DFT results

## Cd5MgSe4Te2 (P3m1)
r²SCAN results
average volume per atom: 30.5 Å³/atom

## Ga3SbS3 (Cm)
PBEsol results
lowest optical-branch frequency at the BZ center (negative for an imaginary mode): 36.63 cm-1

## Mg2Hf2GeO8 (C2)
r2SCAN+D3(BJ)-ATM results
remark: doubtful
average electron effective mass: 0.84 mₑ

## SbRh3 (Pm-3m)
sX-LDA results
average volume per atom: 14.4 Å³/atom

## BaRuCdH6 (Cm)
r²SCAN results
remark: without LO-TO splitting
maximum zone-center phonon frequency (no LO-TO splitting): 1917 cm-1

## MgSc2Pd3 (P4/mmm), at 10 GPa
MACE-MPA-0 (machine-learned potential) results
remark: without LO-TO splitting
maximum zone-center phonon frequency (no LO-TO splitting): 314 cm-1

## ordered Mg0.5Zn0.5Se (P-4m2), at 4 GPa
r²SCAN results
cell length a: 4.011 Å
unit-cell parameter c: 5.718 Å
crystal density: 4.471 g/cm^3
average nearest-neighbor distance: 2.444 Å
shortest bond length from Se to its first coordination sphere: 2.424 Å
largest Se–ligand distance in the first coordination shell: 2.502 Å

## ScCl2Br (C2/m)
HSE06+D3 results
average bond length from Sc to its 6 closest atoms: 2.543 Å

## HfZrSnSe6 (R3)
rVV10 results
DOS near E_F (about ±0.2 eV): 0.248 states/eV per atom

## In4As2NP (Cm)
MACE-MPA-0 (machine-learned potential) results
lowest optical-branch frequency at the BZ center (negative for an imaginary mode): 46.11 cm-1

## TeS2 (R-3m), biaxially strained by -3% in the (0001) plane
r2SCAN+D3(BJ) results
remark: without LO-TO splitting
maximum zone-center phonon frequency (no LO-TO splitting): 324 cm-1

## Ni5Tl (Cmmm)
PBEsol+DMFT results
maximum dynamically screened moment of a d shell in the paramagnetic state: 0.261 μ_B
highest instantaneous on-site magnetic moment of the d electrons: 1.023 μ_B
m*/m_band: 2.125

## W5Pt (Cmmm)
PBEsol results
lowest optical-branch frequency at the BZ center (negative for an imaginary mode): 49.57 cm-1

## Ti2NbBi (P4/mmm)
PBEsol results
DOS near E_F (about ±0.2 eV): 0.783 states/eV per atom
average Fermi velocity: 3.227 10⁵ m/s
VRH shear modulus G: 63.89 GPa
E_Hill: 164.2 GPa
elastic stiffness constant C11: 205.9 GPa
elastic stiffness constant C12: 97.41 GPa

## zinc-blende CdS (F-43m), +1% uniaxial strain along [001]
r²SCAN results
ΔE vs. the undeformed cell: 0.215 meV atom⁻¹
longitudinal stress in uniaxial tension (+) or compression (−): 0.274 GPa

## CsKPdCl4 (Pmmm), +3% biaxial strain in the (001) plane
PBEsol results
ΔE vs. the undeformed cell: 4.273 meV atom⁻¹
⟨σ_∥⟩ (tension positive): 0.666 GPa